Task: estimate the SevenNet-0 (machine-learned potential) result for GdScFe4 (F-43m).
Answer: bulk modulus 86 GPa

Task: estimate the rVV10 result for trigonal Sc$_2$Ge$_2$Se$_5$ (P$\bar{3}$m1, no. 164).
Answer: bulk modulus 42 GPa

Q: What does PET-MAD-S 1.6 (machine-learned potential) give for tetragonal Cs$_2$AuSbI$_6$ (P4/mmm, no. 123)?
A: The bulk modulus is 20 GPa.

Task: estimate the PET-MAD-S 1.6 (machine-learned potential) result for InGaAsBi (Pmm2).
Answer: bulk modulus 47 GPa

Task: estimate the PET-MAD-S 1.6 (machine-learned potential) result for B2 MgRh.
Answer: bulk modulus 114 GPa

Q: What does DFT-LDA give for Hg3ScC (Pm-3m)?
A: The bulk modulus is 87 GPa.

Q: What does MACE-MPA-0 (machine-learned potential) give for EuSrTi2O6 (P4/mmm)?
A: The bulk modulus is 177 GPa.

Q: What does SevenNet-0 (machine-learned potential) give for HfW2MoN2 (P4mm)?
A: The bulk modulus is 273 GPa.